First-principles data

At the DFT-r2SCAN level, Au2Ga4Zr3 [C2/m] shows an E_f of -0.62 eV per atom. At the DFT-r2SCAN level, Na4Er3InO8 [R-3m] shows an E_f of -2.79 eV per atom. At the r2SCAN+rVV10 level, CuC5NH5Cl3 [P-1] shows an E_f of -0.31 eV per atom. According to DFT-r2SCAN, O13Pb4Ta2Zr2 [P1] has an E_f of -2.64 eV per atom. At the r2SCAN+rVV10 level, C13H13NO2 [P21] shows an E_f of -0.14 eV per atom. At the DFT-r2SCAN level, FrLi3S2 [C2/m] shows an E_f of -1.40 eV per atom. According to DFT-r2SCAN, BaO4OsRb2 [I-4] has an E_f of -1.77 eV per atom. At the DFT-r2SCAN level, NiPdRhS4 [Imma] shows an E_f of -0.49 eV per atom. At the r2SCAN+rVV10 level, Au3Sn2Bi3 [Cmcm] shows an E_f of 0.02 eV per atom. According to DFT-r2SCAN, Co4Ge5 [P21/m] has an E_f of -0.01 eV per atom. At the DFT-r2SCAN level, Al2BaMgZn [Imm2] shows an E_f of -0.23 eV per atom. At the DFT-r2SCAN level, Nb3Mo3SnSi [R3] shows an E_f of -0.27 eV per atom. At the DFT-r2SCAN level, Fe2ScSi2 [I4/mmm] shows an E_f of -0.54 eV per atom. At the DFT-r2SCAN level, CuMg3Si2Y3 [P-62m] shows an E_f of -0.56 eV per atom. At the DFT-r2SCAN level, Nb2Ni9Pd [P4/mmm] shows an E_f of -0.15 eV per atom. According to DFT-r2SCAN, CaLa2N6Ta2 [I4/mmm] has an E_f of -1.54 eV per atom.